Relaxed structures from a DFT study of these cases:
- a regular As-As bond with added N near the interface of Al2O3 on As-terminated In0.5Ga0.5As(001)
- a regular As-As bond near the interface of Al2O3 on As-terminated In0.5Ga0.5As(001)

They can include metastable forms and reference structures, such as a clean host or a free molecule. Learned potentials proposed many of the starting structures, and made any amorphous part.

A periodic cell (Al58As56Ga24H4In24NO81, charge -3), relaxed in r2SCAN:
248
Lattice="11.849 0 0 0 11.7451 0 -0.5169 -0.4714 31.2563" pbc="T T T"
As 3.958 4.683 0.018
As 1.042 0.608 0.29
As 8.224 7.603 0.305
As 8.818 1.67 0.39
As 10.676 4.691 0.403
H 5.247 5.397 0.366
As 0.652 6.39 0.471
As 3.637 9.363 0.609
As 9.773 9.505 0.667
In 6.391 2.548 1.14
In 5.942 8.638 1.528
In 11.737 2.563 1.56
Ga 2.882 11.482 1.627
Ga 2.661 5.632 1.801
Ga 9.104 5.775 1.914
In 0.013 8.495 1.889
Ga 8.896 11.535 1.857
As 4.449 1.319 2.856
As 7.503 4.168 3.016
As 4.297 7.076 3.11
As 1.514 3.98 3.219
As 7.425 10.044 3.239
As 1.583 10.042 3.282
As 10.311 1.203 3.363
As 10.286 7.163 3.515
Ga 3.076 2.641 4.52
Ga 8.832 2.717 4.605
In 5.863 5.551 4.55
Ga 2.973 8.53 4.636
In 5.792 11.59 4.565
In 0.028 5.505 4.745
Ga 8.792 8.606 4.769
In 0.002 11.45 4.803
As 1.693 1.214 6.115
As 7.453 1.232 6.089
As 4.325 4.101 6.112
As 7.42 7.046 6.115
As 1.604 7.07 6.14
As 4.292 10.056 6.109
As 10.174 4.128 6.175
As 10.191 10.02 6.232
In 0.005 2.646 7.535
In 5.899 2.663 7.615
Ga 2.951 5.587 7.552
Ga 8.823 5.635 7.6
In -0.03 8.506 7.622
In 5.87 8.564 7.562
Ga 2.957 11.485 7.62
Ga 8.816 11.53 7.581
As 10.223 1.214 9.029
As 1.563 4.149 9.032
As 4.288 7.065 9.029
As 7.467 10.037 9.044
As 4.309 1.205 9.123
As 7.469 4.167 9.094
As 10.186 7.075 9.111
As 1.567 10.008 9.086
Ga 2.919 2.712 10.516
Ga 8.878 2.685 10.489
In -0.06 5.561 10.53
Ga 2.932 8.496 10.508
Ga 8.809 8.589 10.533
In -0.064 11.484 10.518
In 5.846 5.634 10.552
In 5.917 11.475 10.573
As 1.511 1.277 11.954
As 7.529 1.253 11.996
As 10.211 4.084 12.025
As 4.255 4.164 12.05
As 1.557 7.023 11.982
As 7.426 7.122 12.014
As 4.329 9.932 11.976
As 10.172 10.056 12.011
Ga 2.924 11.486 13.243
Ga 8.786 5.587 13.385
In -0.076 8.502 13.373
Ga 8.868 -0.168 13.516
In 5.945 2.733 13.465
Ga 2.85 5.579 13.55
In -0.04 2.666 13.58
In 5.871 8.536 13.617
As 4.296 1.139 14.716
As 1.489 10.136 14.669
As 10.184 6.99 14.792
As 7.446 4.253 14.983
As 4.173 7.045 15.047
As 7.559 10.086 14.967
As 10.241 1.241 15.138
As 1.521 4.092 15.148
Ga 2.73 8.707 16.191
In 5.862 -0.189 16.331
Ga 8.989 8.524 16.311
Ga 3.012 2.402 16.37
Ga 8.866 2.883 16.491
In -0.266 5.564 16.496
In -0.029 11.297 16.485
In 5.805 5.626 16.608
As 0.785 7.806 17.473
As 7.379 7.369 17.702
As 3.989 10.254 17.712
H 8.494 0.337 17.834
As 2.15 0.441 17.821
As 7.399 1.383 17.778
As 4.564 3.535 17.828
As 10.762 9.367 17.912
As 9.949 4.432 18.203
H 1.266 7.642 18.898
N 4.585 9.58 19.235
Al 2.947 4.043 19.454
Al 5.95 8.231 19.608
O 1.306 4.695 19.727
Al -0.227 3.692 19.814
Al 8.405 6.135 19.766
O 9.535 11.435 19.786
O -0.01 1.886 19.916
Al 1.616 1.044 20.147
O 6.633 6.263 20.057
Al 7.389 1.728 20.237
O 4.382 0.452 20.312
O 9.356 7.471 20.282
O 6.895 9.534 20.308
Al 10.342 1.011 20.496
O 9.077 2.303 20.514
Al 5.385 10.767 20.522
O 2.674 2.553 20.565
O 3.683 5.24 20.596
Al 8.226 10.611 20.577
O 6.048 2.829 20.708
Al 4.435 2.053 20.756
O 7 0.144 20.892
Al 1.961 5.901 21.029
Al 5.263 5.966 21.064
O 5.003 7.684 21.145
O 1.19 -0.09 21.363
O 2.398 7.575 21.388
O 11.06 3.86 21.524
O 8.565 5.04 21.474
O 0.217 6.431 21.625
Al 9.881 8.271 21.673
Al 9.214 3.436 21.916
O -0.32 8.998 21.912
O 9.098 9.891 21.941
Al 3.771 8.56 22.067
O 4.57 10.19 22.08
O 10.492 0.74 22.274
Al 6.103 3.416 22.445
Al 0.95 7.869 22.427
Al 0.639 10.452 22.437
O 4.317 2.77 22.471
O 1.848 4.832 22.497
O 6.088 5.215 22.48
O 7.713 2.615 22.627
Al 0.033 5.01 22.597
Al 2.645 3.317 22.799
Al 7.84 5.979 22.839
O 9.199 7.228 22.999
O 1.972 9.417 23.01
Al 11.326 1.92 23.301
O 1.168 2.496 23.291
Al 9.68 10.879 23.265
O 10.005 3.074 23.602
Al 4.729 11.09 23.597
O 3.949 7.78 23.745
O 5.817 0.847 23.771
O 11.375 10.771 23.873
O 8.429 0.126 24.041
Al 7.392 1.579 24.042
O 3.469 0.626 24.146
O 1.1 7.392 24.131
O 6.984 7.147 24.186
O 6.042 3.225 24.296
O 8.218 4.932 24.343
O 11.32 5.229 24.284
O 6.063 10.124 24.391
Al 4.581 2.041 24.478
O 3.151 3.407 24.617
Al 8.683 7.795 24.607
Al 2.506 8.615 24.615
O 8.97 9.524 24.568
Al 5.296 7.258 24.745
Al 9.843 4.34 24.85
O 3.679 10.057 24.878
O -0.123 1.493 24.99
Al 7.64 10.553 24.996
Al 6.603 4.689 25.103
Al 1.42 2.488 25.19
O 5.046 5.554 25.296
Al 0.718 6.096 25.308
Al -0.197 -0.186 25.423
Al 2.948 -0.198 25.684
Al 3.518 4.721 25.822
O 7.748 1.7 25.882
O 2.397 6.011 25.901
O 9.412 7.076 25.984
Al 5.237 9.937 25.999
O 1.288 10.851 25.974
O 0.873 3.831 26.168
O 2.36 1.418 26.262
O 4.855 2.133 26.309
O 5.258 8.17 26.273
O 9.761 3.506 26.4
O 2.138 8.541 26.356
O 10.24 0.125 26.479
Al 9.405 1.725 26.607
O 7.016 10.331 26.626
O 6.787 4.146 26.754
O 0.19 6.792 26.847
Al 6.463 2.395 26.929
O 4.361 11.247 26.862
Al 10.506 7.627 27.21
O 11.062 9.328 27.263
Al 1.054 9.658 27.381
Al 3.363 2.15 27.537
O 3.288 3.964 27.458
Al 2.033 7.069 27.466
Al 1.054 3.789 27.922
Al 5.147 7.702 28
Al 10.519 10.892 27.986
O 3.745 6.653 28.178
Al 9.614 3.787 28.272
Al 6.685 4.937 28.331
Al 7.574 10.12 28.301
O 9.256 2.031 28.35
O 6.526 6.672 28.399
O 0.353 11.218 28.387
O 8.278 8.57 28.47
Al 4.66 -0.397 28.632
O 1.698 2.211 28.587
O 6.762 2.168 28.65
O 11.277 4.204 28.615
O 1.557 5.472 28.625
O 8.399 4.997 28.747
O 1.679 8.531 28.689
O 4.651 9.252 28.71
O 8.947 11.2 28.677
O 10.269 6.855 28.817
O 4.305 1.441 28.867
Al 3.511 5.067 28.984
O 6.44 11.299 29.043
O 5.268 4.268 29.093
Al 8.369 6.934 29.099
O 2.887 11.093 29.137
Al 7.929 0.891 29.301
Al -0.171 5.818 29.327
Al 1.469 0.529 29.357
Al 3.026 9.334 29.559
Al 5.341 2.575 29.803
H 9.602 9.341 30.491

A periodic cell (Al58As56Ga24H4In24NO81, charge -2, net moment 1 μB), relaxed in r2SCAN:
248
Lattice="11.849 0 0 0 11.7451 0 -0.5169 -0.4714 31.2563" pbc="T T T"
As 4.063 4.745 0.126
As 0.996 0.676 0.258
As 8.181 7.649 0.281
As 8.443 1.824 0.374
As 10.656 4.721 0.409
H 5.263 5.641 0.376
As 0.654 6.415 0.486
As 3.566 9.34 0.61
As 9.713 9.57 0.651
In 5.991 2.723 1.285
In 5.884 8.671 1.539
In 11.816 2.661 1.596
Ga 2.768 11.45 1.612
Ga 8.756 11.604 1.795
Ga 2.652 5.697 1.864
Ga 9.047 5.821 1.887
In 11.785 8.519 1.893
As 4.286 1.305 2.907
As 7.413 4.248 3.016
As 10.23 1.266 3.244
As 4.258 7.138 3.162
As 7.362 10.093 3.224
As 1.493 4.058 3.272
As 1.495 10.064 3.291
As 10.207 7.196 3.512
Ga 2.984 2.669 4.594
Ga 8.757 2.752 4.56
In 5.806 5.606 4.606
In 5.739 11.621 4.583
Ga 2.9 8.579 4.664
In -0.05 5.564 4.771
Ga 8.729 8.656 4.771
In 11.742 11.515 4.75
As 1.58 1.242 6.122
As 7.396 1.284 6.077
As 4.263 4.137 6.138
As 7.361 7.109 6.136
As 4.22 10.106 6.121
As 10.093 4.153 6.153
As 1.536 7.116 6.157
As 10.125 10.078 6.22
In -0.081 2.693 7.556
In 5.844 2.702 7.634
Ga 2.881 5.627 7.574
Ga 8.756 5.668 7.603
In -0.101 8.563 7.63
In 5.796 8.614 7.587
Ga 2.872 11.526 7.633
Ga 8.747 11.575 7.585
As 10.146 1.254 9.042
As 1.49 4.192 9.041
As 4.217 7.106 9.042
As 4.239 1.242 9.123
As 7.408 4.21 9.106
As 10.12 7.114 9.106
As 1.496 10.05 9.099
As 7.399 10.087 9.053
Ga 8.809 2.725 10.513
Ga 2.855 2.754 10.524
In -0.129 5.608 10.547
Ga 2.857 8.532 10.527
Ga 8.739 8.624 10.54
In -0.137 11.524 10.535
In 5.785 5.68 10.565
In 5.845 11.516 10.592
As 1.448 1.316 11.955
As 7.461 1.29 12.012
As 10.146 4.127 12.04
As 1.478 7.069 12.005
As 7.365 7.161 12.029
As 4.264 9.959 11.986
As 10.101 10.086 12.019
As 4.194 4.207 12.053
Ga 2.856 11.516 13.242
Ga 8.724 5.627 13.413
In -0.169 8.532 13.409
Ga 8.8 -0.141 13.535
In 5.888 2.784 13.48
In -0.101 2.702 13.587
Ga 2.792 5.625 13.559
In 5.806 8.568 13.642
As 4.23 1.177 14.697
As 1.411 10.177 14.673
As 10.086 7.039 14.848
As 7.394 4.289 15.012
As 7.487 10.121 14.996
As 10.186 1.268 15.144
As 1.462 4.137 15.14
As 4.117 7.073 15.074
Ga 2.667 8.754 16.185
In 5.808 -0.109 16.331
Ga 2.95 2.444 16.345
Ga 8.879 8.568 16.394
Ga 8.823 2.905 16.512
In 11.545 5.608 16.503
In -0.099 11.323 16.509
In 5.726 5.618 16.657
As 0.74 7.844 17.486
As 3.893 10.359 17.675
H 8.462 0.342 17.823
As 2.096 0.489 17.816
As 7.377 1.401 17.813
As 4.555 3.483 17.795
As 7.325 7.302 17.794
As 10.709 9.393 17.951
As 9.985 4.417 18.222
H 1.227 7.666 18.907
N 4.489 9.685 19.213
Al 5.876 8.453 19.381
Al 2.984 4.012 19.453
O 1.361 4.689 19.726
O 9.553 -0.28 19.776
Al -0.17 3.693 19.832
O 6.748 5.462 19.829
Al 8.438 5.93 19.807
O 0.038 1.89 19.918
O 6.884 9.663 20.129
Al 1.664 1.04 20.176
Al 7.426 1.768 20.285
O 9.234 7.385 20.329
O 4.309 0.448 20.411
Al 10.388 1.021 20.488
O 9.13 2.321 20.514
Al 5.389 10.825 20.501
O 2.701 2.561 20.62
O 3.757 5.199 20.573
Al 8.234 10.658 20.554
O 6.041 2.807 20.741
Al 4.447 2.048 20.835
O 7.011 0.185 20.931
Al 5.446 5.8 20.854
O 5.245 7.558 20.892
Al 2.063 5.883 21.033
O 1.19 -0.099 21.364
O 2.538 7.564 21.388
O 11.141 3.842 21.554
O 8.702 5.016 21.567
O 0.324 6.435 21.589
Al 9.879 8.24 21.647
Al 4.037 8.401 21.942
O -0.308 8.964 21.874
O 9.086 9.869 21.904
Al 9.292 3.403 21.952
O 4.685 10.084 22.048
O 10.518 0.736 22.265
Al 1.034 7.887 22.395
Al 0.632 10.435 22.425
O 4.358 2.764 22.529
Al 6.16 3.436 22.452
O 1.913 4.823 22.506
O 6.175 5.238 22.458
O 7.757 2.593 22.606
Al 0.102 5.033 22.59
Al 2.675 3.3 22.812
Al 7.927 5.958 22.876
O 9.272 7.22 23.026
O 1.923 9.425 23.051
Al 9.694 10.85 23.234
Al 11.375 1.89 23.306
O 1.215 2.464 23.314
O 10.052 3.035 23.631
Al 4.777 11.034 23.565
O 4.071 7.757 23.668
O 5.86 0.812 23.753
O 11.373 10.752 23.856
O 8.459 0.097 24.02
Al 7.435 1.551 24.013
O 3.514 0.579 24.122
O 1.201 7.324 24.087
O 7.059 7.12 24.224
O 6.104 3.205 24.3
O 11.386 5.205 24.289
Al 4.621 2.005 24.441
O 8.282 4.906 24.374
O 6.113 10.087 24.381
O 3.185 3.369 24.639
Al 8.754 7.779 24.628
Al 2.569 8.594 24.551
O 9.017 9.507 24.564
Al 5.364 7.229 24.738
O 3.737 10.016 24.85
Al 9.91 4.317 24.861
O -0.09 1.455 25.002
Al 7.684 10.53 24.985
Al 6.659 4.678 25.101
Al 1.465 2.443 25.204
O 5.093 5.53 25.286
Al 0.783 6.086 25.296
Al -0.171 -0.23 25.407
Al 2.989 -0.243 25.656
Al 3.58 4.68 25.819
O 7.823 1.682 25.852
O 2.448 5.958 25.921
O 1.323 10.811 25.949
O 9.484 7.045 25.996
Al 5.281 9.902 25.981
O 0.919 3.764 26.206
O 2.411 1.363 26.265
O 4.909 2.065 26.281
O 5.289 8.138 26.274
O 2.197 8.497 26.31
O 9.819 3.486 26.417
O 10.28 0.082 26.487
Al 9.476 1.699 26.59
O 7.065 10.304 26.617
O 6.812 4.125 26.753
Al 6.519 2.368 26.86
O 0.259 6.752 26.861
O 4.387 11.186 26.86
Al 10.57 7.591 27.222
O 11.117 9.292 27.263
Al 1.108 9.612 27.337
Al 2.102 7.038 27.447
Al 3.436 2.1 27.518
O 3.405 3.917 27.457
Al 1.079 3.728 27.948
Al 5.187 7.67 28.003
Al 10.581 10.858 27.991
O 3.797 6.603 28.205
O 9.316 1.989 28.348
Al 9.657 3.755 28.271
Al 6.728 4.905 28.33
Al 7.635 10.086 28.285
O 6.57 6.639 28.394
O 8.338 8.536 28.449
O 0.419 11.177 28.38
O 6.83 2.128 28.576
O 1.777 2.177 28.599
O 11.316 4.16 28.65
Al 4.712 11.293 28.624
O 1.626 5.387 28.662
O 1.741 8.498 28.654
O 4.692 9.214 28.734
O 9.01 11.163 28.711
O 8.44 4.964 28.751
O 10.321 6.816 28.825
O 4.379 1.401 28.867
Al 3.563 4.994 28.972
O 6.496 11.261 29.022
Al 8.413 6.905 29.086
O 5.342 4.217 29.151
O 2.945 11.072 29.166
Al 1.52 0.498 29.345
Al 7.983 0.862 29.258
Al -0.117 5.78 29.333
Al 3.057 9.308 29.557
Al 5.478 2.496 29.747
H 9.572 9.362 30.475

A periodic cell (Al58As56Ga24H4In24NO81, charge -1), relaxed in r2SCAN:
248
Lattice="11.849 0 0 0 11.7451 0 -0.5169 -0.4714 31.2563" pbc="T T T"
As 0.96 0.726 0.243
As 7.961 2.095 0.213
As 4.15 4.691 0.178
As 8.142 7.723 0.264
As 10.662 4.797 0.382
H 5.255 5.715 0.382
As 0.679 6.472 0.472
As 3.511 9.343 0.626
As 9.636 9.684 0.632
In -0.023 2.739 1.575
In 5.829 8.7 1.557
Ga 2.687 11.446 1.61
Ga 8.555 -0.008 1.724
In 5.755 2.916 1.664
Ga 2.645 5.686 1.885
Ga 9.037 5.901 1.854
In 11.727 8.576 1.877
As 4.158 1.268 3.007
As 10.117 1.35 3.109
As 7.423 4.377 3.108
As 4.224 7.151 3.169
As 7.306 10.143 3.205
As 1.462 4.084 3.297
As 1.437 10.091 3.3
As 10.182 7.24 3.506
Ga 8.729 2.787 4.582
In 5.709 11.624 4.644
Ga 2.899 2.679 4.669
In 5.758 5.676 4.688
Ga 2.857 8.594 4.673
In 11.629 11.574 4.666
In 11.768 5.606 4.785
Ga 8.705 8.701 4.765
As 1.487 1.232 6.116
As 7.384 1.303 6.088
As 4.192 10.091 6.141
As 4.236 4.138 6.159
As 10.085 4.166 6.159
As 1.522 7.127 6.173
As 7.357 7.158 6.154
As 10.106 10.113 6.202
In -0.103 2.71 7.597
Ga 2.868 5.631 7.604
Ga 8.743 5.681 7.614
In -0.111 8.595 7.633
In 5.791 8.627 7.635
Ga 2.824 11.519 7.628
Ga 8.738 11.583 7.604
In 5.827 2.705 7.662
As 4.218 1.216 9.107
As 10.15 1.24 9.056
As 1.495 4.183 9.063
As 7.407 4.21 9.107
As 4.229 7.088 9.062
As 10.129 7.117 9.095
As 1.494 10.049 9.114
As 7.418 10.084 9.075
Ga 2.855 2.718 10.547
Ga 8.808 2.712 10.511
Ga 2.882 8.532 10.541
In -0.117 5.62 10.557
In 5.783 5.647 10.603
Ga 8.777 8.618 10.569
In -0.119 11.527 10.571
In 5.823 11.486 10.595
As 7.47 1.247 11.976
As 1.483 1.277 12.01
As 10.183 4.09 12.016
As 1.52 7.06 11.995
As 7.393 7.137 12.021
As 4.279 9.937 12.024
As 4.213 4.136 12.076
As 10.168 10.056 12.059
Ga 2.89 11.481 13.343
Ga 8.768 5.591 13.367
Ga 8.822 -0.154 13.511
In 5.873 2.64 13.499
Ga 2.811 5.592 13.546
In -0.015 8.567 13.471
In -0.078 2.686 13.615
In 5.856 8.529 13.662
As 4.247 1.109 14.841
As 10.183 6.995 14.757
As 7.438 4.189 14.915
As 1.544 10.14 14.861
As 7.51 10.14 14.971
As 10.21 1.222 15.139
As 4.134 7.026 15.051
As 1.488 4.138 15.15
Ga 9.005 8.584 16.207
Ga 2.847 2.396 16.427
Ga 8.803 2.834 16.448
Ga 2.947 8.782 16.412
In 5.701 5.456 16.483
In -0.245 5.661 16.497
In 5.7 11.385 16.48
In -0.019 11.408 16.622
As 7.375 7.203 17.419
As 0.821 7.865 17.523
H 8.458 0.311 17.816
As 2.144 0.514 17.828
As 7.352 1.346 17.757
As 4.532 3.44 17.841
As 10.717 9.357 17.895
As 4.736 9.505 18.088
As 9.959 4.471 18.208
N 5.97 8.14 18.302
H 1.124 7.586 18.983
Al 2.936 4.035 19.439
O 1.325 4.719 19.739
O 9.571 -0.266 19.783
Al -0.226 3.753 19.839
Al 8.449 5.906 19.772
O -0.034 1.965 19.973
O 6.688 6.016 19.957
Al 6.67 7.951 19.986
Al 1.555 1.083 20.094
Al 7.433 1.803 20.175
O 4.453 0.459 20.311
O 6.853 9.691 20.331
O 8.642 7.598 20.449
Al 10.365 1.051 20.505
O 9.113 2.348 20.513
O 3.716 5.236 20.581
Al 8.255 10.722 20.581
Al 5.53 10.904 20.631
Al 4.473 2.093 20.671
O 2.674 2.577 20.667
O 6.092 2.881 20.687
O 7.065 0.255 20.957
Al 2.023 5.907 21.039
Al 5.325 5.861 21.003
O 5.3 7.613 21.246
O 1.13 -0.084 21.305
O 2.516 7.579 21.426
O 8.658 5.034 21.471
O 11.09 3.909 21.562
O 0.289 6.442 21.617
Al 9.762 8.301 21.666
O 11.475 8.954 21.868
O 9.067 9.925 21.934
Al 9.277 3.422 21.95
O 4.608 10.151 22.034
Al 3.97 8.449 22.068
O 10.478 0.745 22.289
Al 6.143 3.384 22.443
Al 0.983 7.893 22.423
Al 0.608 10.448 22.381
O 4.38 2.735 22.459
O 1.906 4.811 22.493
O 6.167 5.186 22.471
O 7.762 2.618 22.631
Al 0.109 5.025 22.621
Al 2.658 3.238 22.664
Al 7.898 5.953 22.83
O 9.251 7.201 23
O 1.896 9.435 23.04
Al 9.712 10.895 23.243
Al 11.365 1.896 23.315
O 1.199 2.459 23.282
O 10.056 3.053 23.63
Al 4.74 11.059 23.584
O 5.851 0.81 23.746
O 3.999 7.783 23.757
O 11.385 10.763 23.851
O 8.433 0.063 24.019
Al 7.444 1.532 23.99
O 3.489 0.591 24.12
O 1.146 7.359 24.13
O 7.035 7.085 24.245
O 6.079 3.209 24.305
O 8.286 4.911 24.315
O 11.392 5.209 24.314
Al 4.596 2.02 24.41
O 6.076 10.064 24.363
O 3.176 3.355 24.586
Al 8.755 7.736 24.632
Al 2.515 8.621 24.591
O 9.008 9.464 24.561
Al 5.33 7.244 24.769
Al 9.901 4.335 24.861
O 3.708 10.037 24.861
O -0.081 1.47 25.009
Al 6.635 4.733 25.028
Al 7.665 10.482 24.952
Al 1.496 2.457 25.174
O 5.051 5.539 25.25
Al 0.77 6.093 25.337
Al -0.155 -0.219 25.405
Al 2.979 -0.226 25.671
O 7.873 1.727 25.784
Al 3.554 4.666 25.781
O 2.443 5.963 25.941
O 9.525 7 25.978
Al 5.265 9.906 25.985
O 1.322 10.802 25.958
O 4.902 2.043 26.247
O 0.958 3.765 26.208
O 2.409 1.373 26.276
O 5.281 8.147 26.306
O 2.192 8.494 26.347
O 9.829 3.506 26.418
O 10.29 0.084 26.481
Al 9.502 1.715 26.57
O 7.058 10.302 26.593
Al 6.528 2.421 26.71
O 6.802 4.184 26.69
O 0.263 6.732 26.931
O 4.377 11.184 26.876
Al 10.557 7.59 27.243
O 11.117 9.287 27.278
O 3.463 3.906 27.434
Al 1.106 9.608 27.364
Al 3.476 2.087 27.517
Al 2.12 7.029 27.479
Al 1.093 3.707 27.952
Al 5.187 7.67 28.034
Al 10.59 10.865 27.987
O 3.815 6.58 28.249
O 9.355 1.981 28.344
Al 9.671 3.757 28.267
Al 6.741 4.905 28.295
Al 7.65 10.07 28.252
O 6.87 2.093 28.383
O 6.572 6.637 28.41
O 8.369 8.52 28.389
O 0.428 11.175 28.388
O 1.817 2.176 28.612
O 11.333 4.157 28.643
Al 4.723 11.28 28.635
O 8.443 4.957 28.735
O 1.672 5.337 28.693
O 1.745 8.49 28.682
O 9.013 11.163 28.709
O 10.313 6.808 28.843
O 4.689 9.212 28.766
O 4.425 1.396 28.892
Al 3.604 4.937 28.955
O 6.514 11.238 29
Al 8.415 6.903 29.088
Al 7.97 0.868 29.165
O 5.408 4.158 29.169
O 2.953 11.08 29.185
Al 1.53 0.503 29.348
Al -0.099 5.782 29.309
Al 3.052 9.315 29.582
Al 5.651 2.419 29.669
H 9.545 9.401 30.457

A periodic cell (Al58As56Ga24H4In24NO81, charge -1), relaxed in r2SCAN:
248
Lattice="11.849 0 0 0 11.7451 0 -0.5169 -0.4714 31.2563" pbc="T T T"
As 0.954 0.731 0.241
As 7.964 2.111 0.203
As 4.155 4.702 0.178
As 8.137 7.732 0.263
As 10.655 4.802 0.378
H 5.259 5.727 0.386
As 0.672 6.476 0.464
As 3.508 9.354 0.641
As 9.631 9.69 0.632
In 11.82 2.746 1.571
In 5.825 8.706 1.563
Ga 2.679 11.458 1.615
Ga 8.551 0 1.721
In 5.75 2.922 1.658
Ga 2.638 5.696 1.877
Ga 9.031 5.906 1.85
In 11.722 8.579 1.873
As 4.15 1.279 3.005
As 10.109 1.36 3.104
As 7.415 4.385 3.104
As 4.214 7.157 3.168
As 7.301 10.153 3.203
As 1.455 4.093 3.29
As 1.424 10.099 3.297
As 10.173 7.247 3.501
Ga 8.718 2.794 4.577
In 5.696 11.63 4.64
Ga 2.887 2.688 4.665
In 5.746 5.68 4.683
Ga 2.843 8.601 4.668
In 11.616 11.58 4.662
In 11.756 5.611 4.778
Ga 8.694 8.708 4.762
As 1.471 1.241 6.11
As 7.37 1.312 6.081
As 7.341 7.166 6.148
As 4.174 10.1 6.133
As 4.221 4.147 6.156
As 10.07 4.175 6.152
As 1.505 7.137 6.165
As 10.091 10.122 6.197
In -0.121 2.716 7.59
Ga 2.849 5.641 7.596
Ga 8.725 5.687 7.606
In 5.768 8.633 7.626
In 11.719 8.601 7.627
Ga 2.806 11.527 7.621
Ga 8.72 11.591 7.597
In 5.811 2.712 7.655
As 10.129 1.249 9.05
As 4.198 1.226 9.097
As 1.473 4.195 9.051
As 7.389 4.217 9.1
As 4.204 7.099 9.056
As 10.108 7.127 9.086
As 1.471 10.059 9.106
As 7.395 10.092 9.061
Ga 2.832 2.73 10.531
Ga 8.788 2.721 10.508
In -0.142 5.628 10.548
Ga 2.853 8.541 10.537
In 5.76 5.655 10.591
Ga 8.746 8.624 10.555
In -0.144 11.534 10.565
In 5.805 11.496 10.582
As 1.457 1.295 11.992
As 7.446 1.255 11.97
As 10.158 4.104 12.011
As 1.488 7.068 11.991
As 7.367 7.141 12.011
As 4.257 9.95 12.007
As 10.129 10.065 12.041
As 4.189 4.143 12.06
Ga 2.869 11.501 13.316
Ga 8.735 5.593 13.368
Ga 8.795 -0.148 13.509
In 5.85 2.653 13.487
Ga 2.786 5.594 13.53
In -0.077 8.565 13.454
In -0.1 2.7 13.606
In 5.824 8.535 13.642
As 4.22 1.127 14.826
As 10.132 7.002 14.768
As 1.487 10.166 14.794
As 7.414 4.184 14.919
As 4.104 7.032 15.027
As 7.472 10.14 14.961
As 10.181 1.238 15.122
As 1.469 4.15 15.144
Ga 8.963 8.603 16.224
Ga 2.854 8.79 16.319
Ga 2.833 2.412 16.427
Ga 8.79 2.837 16.465
In 5.68 5.476 16.464
In 11.566 5.653 16.491
In 5.669 11.402 16.457
In -0.041 11.424 16.581
As 7.305 7.232 17.458
As 0.774 7.876 17.484
H 8.446 0.276 17.791
As 2.126 0.521 17.808
As 7.343 1.315 17.766
As 4.53 3.456 17.847
As 10.702 9.398 17.861
As 4.56 9.555 17.991
As 9.925 4.457 18.189
N 5.709 8.08 18.184
H 1.117 7.632 18.94
Al 2.94 4.055 19.448
O 1.317 4.723 19.748
O 9.582 -0.287 19.773
Al -0.242 3.746 19.823
Al 8.527 6.042 19.79
Al 6.236 8.047 19.892
O -0.032 1.955 19.973
Al 1.566 1.092 20.082
Al 7.452 1.753 20.191
O 6.784 6.343 20.23
O 4.536 0.478 20.271
O 9.321 7.5 20.259
O 6.838 9.649 20.282
Al 10.371 1.029 20.503
O 9.121 2.318 20.521
Al 4.493 2.112 20.64
O 3.722 5.243 20.603
Al 8.304 10.629 20.562
O 2.687 2.578 20.653
O 6.129 2.862 20.694
Al 5.583 10.944 20.703
O 7.133 0.191 20.998
Al 1.991 5.897 21.051
Al 5.285 5.947 21.101
O 5.038 7.699 21.212
O 1.216 -0.071 21.322
O 2.441 7.565 21.423
O 11.083 3.899 21.547
O 8.629 5.008 21.452
O 0.25 6.43 21.691
Al 9.939 8.243 21.651
Al 9.279 3.419 21.938
O -0.27 8.994 21.909
O 9.129 9.851 21.912
Al 3.779 8.568 22.132
O 4.622 10.206 22.064
O 10.514 0.711 22.282
O 4.389 2.73 22.448
Al 6.151 3.378 22.448
Al 0.708 10.459 22.397
O 1.9 4.797 22.499
O 6.139 5.189 22.498
Al 0.989 7.867 22.46
O 7.774 2.614 22.642
Al 0.099 4.983 22.639
Al 2.668 3.229 22.665
Al 7.901 5.941 22.799
O 9.222 7.204 22.971
O 2.048 9.423 23.001
Al 9.758 10.844 23.223
Al 11.376 1.873 23.316
O 1.207 2.449 23.284
O 10.079 3.049 23.623
Al 4.773 11.079 23.62
O 5.878 0.822 23.756
O 3.981 7.785 23.783
O 11.447 10.749 23.852
O 8.48 0.038 24.001
Al 7.488 1.505 23.98
O 3.516 0.597 24.147
O 1.125 7.441 24.187
O 6.075 3.232 24.308
O 8.296 4.91 24.297
O 11.402 5.213 24.334
O 7.024 7.061 24.264
Al 4.616 2.035 24.42
O 6.109 10.074 24.378
O 3.181 3.352 24.588
Al 8.756 7.718 24.615
Al 2.545 8.63 24.649
O 9.041 9.446 24.556
Al 5.32 7.25 24.785
Al 9.903 4.331 24.858
O 3.742 10.044 24.89
O -0.068 1.457 25.013
Al 6.635 4.767 25.012
Al 7.709 10.474 24.956
Al 1.508 2.447 25.183
O 5.036 5.548 25.266
Al -0.132 -0.232 25.415
Al 0.751 6.134 25.355
Al 3.008 -0.223 25.699
O 7.898 1.72 25.769
Al 3.541 4.67 25.784
O 2.423 5.965 25.944
O 9.542 7.001 25.966
Al 5.307 9.915 26.005
O 1.351 10.784 25.96
O 0.968 3.74 26.225
O 2.422 1.367 26.296
O 4.916 2.052 26.254
O 5.3 8.157 26.32
O 9.838 3.506 26.416
O 2.231 8.494 26.396
O 10.307 0.077 26.483
Al 9.525 1.714 26.566
O 7.1 10.304 26.599
Al 6.551 2.437 26.685
O 6.822 4.201 26.673
O 4.413 11.192 26.893
O 0.259 6.749 26.96
Al 10.539 7.607 27.255
O 11.132 9.295 27.29
O 3.467 3.91 27.439
Al 1.122 9.607 27.391
Al 3.495 2.092 27.528
Al 2.124 7.019 27.51
Al 1.107 3.705 27.964
Al 5.195 7.674 28.045
Al 10.611 10.874 27.996
O 9.376 1.979 28.34
Al 9.684 3.758 28.266
Al 6.754 4.911 28.282
O 3.827 6.579 28.255
Al 7.68 10.067 28.261
O 6.891 2.092 28.359
O 6.584 6.643 28.414
O 8.403 8.514 28.376
O 0.452 11.182 28.388
O 1.839 2.181 28.631
O 11.344 4.16 28.646
O 8.452 4.955 28.733
O 1.682 5.347 28.693
O 1.747 8.488 28.715
O 9.036 11.165 28.721
Al 4.744 11.281 28.653
O 4.7 9.212 28.784
O 4.445 1.398 28.901
O 10.311 6.809 28.85
Al 3.623 4.935 28.961
O 6.537 11.232 29.006
Al 8.422 6.901 29.096
Al 7.988 0.872 29.158
O 5.425 4.159 29.161
O 2.969 11.083 29.193
Al -0.093 5.792 29.296
Al 1.548 0.51 29.359
Al 3.062 9.318 29.599
Al 5.682 2.421 29.656
H 9.542 9.408 30.457
